Calculated properties

- SnSi3 [P21/m]: LDA density of states within about 0.4 eV of the Fermi energy 0.154 states/eV per atom
- Mg2AsBr [R-3m]: GGA-PBE atomic volume 23.3 Å3/atom
- ordered SrHf0.5Zr0.5O3 [I4/m]: GGA-PBEsol mixing energy relative to SrHfO3 and SrZrO3 in the I4/mcm structure 0.154 meV/atom
- barium diselenide (BaSe2) [C2/c], (010) surface plane, 7.2 Å film: r²SCAN CBM depth below vacuum 2.88 eV
- scheelite-type lead molybdate: HSE03 calculated width of the largest electronic gap close to E_F 3.568 eV, calculated highest occupied to lowest unoccupied eigenvalue gap 3.568 eV
- silver tetrafluoroaurate (AgAuF4) [I4/mcm], O atom occupying a F lattice site, 12.5% O: GGA-PBE calculated width of the largest electronic gap close to E_F 0.399 eV, calculated highest occupied to lowest unoccupied eigenvalue gap 0.141 eV
- rhombohedral Sb [R-3m], (0001) surface, 11.0 Å film: LDA (remark: doubtful: the k-mesh, or the interpolation on it, may be too coarse) density of states within about 0.2 eV of the Fermi energy 0.077 states/eV per atom
- AgInS2 [Fdd2], Pb substituting for Ag, under -1% of biaxial strain in the (110) plane, 1 in 8: PET-MAD-S 1.6 (machine-learned potential) ΔE_sub 0.45 eV
- InGaAl2N4 [I-4], (100) surface, 11.5 Å film: HSE06@PBE calculated VBM–CBM gap 1.27 eV
- SnSi2Ge3 [Cmc21]: GGA-PBEsol ΔE_f 0.04 eV per atom
- SiGe5P6, sheet: GGA-PBEsol calculated VBM–CBM gap 1.55 eV
- Cu3MgS2Se2 [P3m1], Ga atom occupying a Mg lattice site, 1 in 4: GGA-PBE density of states within about 0.4 eV of the Fermi energy 0.580 states/eV per atom
- TlAgTiMg, (110) film, about 10 Å thick, with In for the outermost Tl: GGA-PBE (remark: doubtful) density of states at the Fermi level 0.783 states/eV per atom
- tetradymite-type Sb2SeTe2, Ti atom occupying a Sb lattice site, 7.14% Ti: PBE0 total spin magnetic moment of the cell 1 μ_B, highest spin magnetic moment among all atomic sites 0.038 μ_B
- InGa4N5 [R3m]: GGA-PBE cell length a 3.284 angstrom, unit-cell edge length c 40.47 angstrom
- tungsten disulfide (WS2) [P63/mmc], sheet, 4 layers: PBE+D3(BJ) nearest-neighbor distance averaged over all atoms 2.408 angstrom, separation of the outermost nuclei along the surface normal 21.41 angstrom, mean interlayer spacing ⟨d⟩ 6.086 angstrom